Within r2SCAN+rVV10, a free-standing (211) film of 4 cation layers cut from antipolar orthorhombic (Pbca) ZrO2 (indexed on a 10.1 × 5.3 × 5.1 Å cell, bare) (remark: not checked against measurements; the k-mesh can miss a band edge) is found to have a χ (bulk CBM, two-surface average) of 3.08 eV.
Within r2SCAN+rVV10, a free-standing Hf0.5Zr0.5O2 slab (parent phase: polar orthorhombic Pca21, orientation: (011), cation layers: 8) (polar axis c, Hf and Zr in alternate planes, with 1 × (3 O replaced by 2 N) on each face per 37 Å² cell) (remark: not checked against measurements; the k-mesh can miss a band edge) is found to have an EA (bulk band edge, positive polar face) of 1.84 eV and an electron affinity of the P− face measured from the bulk EC of 2.42 eV.
Within HSE06 on r2SCAN+rVV10 geometries, a t-HfO2 (001) slab in vacuum (P42/nmc, 6 cation layers) (indexing cell 3.6 Å × 3.6 Å × 5.2 Å, O-to-NH substitution density of 1 per 25 Å² per side) (remark: not checked against measurements; it may have no barrier to the lower form; sensitive to the arrangement of H; only metastable; the k-mesh can miss a band edge) is found to have a χ (bulk CBM, two-surface average) of 1.76 eV.